Computed values

| formula | space group | system | method | remark | result |
|---|---|---|---|---|---|
| Tl3Dy | Pm-3m | - | PBEsol | doubtful | spin polarization near E_F -73.25 % |
| SrCaCoMoO6 | I-4 | - | r2SCAN | doubtful: two programs disagree under PBEsol | spin polarization near E_F -97.15 % |
| MnZnSnO4 | Imma | Pb substituting for Sn, 1 in 4 | LDA | doubtful: the cell may not be fully relaxed | spin polarization near E_F 3.27 %; net magnetic moment of the simulation cell (spin only) 0.158 Bohr magnetons; max. atomic spin moment m_s 3.848 Bohr magnetons |
| PbFe3Ba4O12 | Im-3m | - | N12 | doubtful | spin polarization near E_F -48.82 % |
| Mg7TiH16 | Fm-3m | neutral Ti-on-Mg antisite (site 2 of 2), 24-atom cell | LDA | doubtful | spin polarization near E_F -0.15 % |
| InTi2 | I4/mmm | vanadium-on-titanium substitution, substitution level 1/18 | HSE06 | - | spin polarization near E_F 8.85 %; net magnetic moment of the simulation cell (spin only) 2.357 Bohr magnetons; max. atomic spin moment m_s 2.483 Bohr magnetons |
| cubic FeBaO3 | Pm-3m | - | r2SCAN | doubtful | spin polarization near E_F 36.80 % |
| CoNdSb2 | P4/nmm | - | vdW-DF2 | doubtful: the cells may be in different spin or electronic states, so their differences needn't come from the stated change | spin polarization near E_F 74.45 % |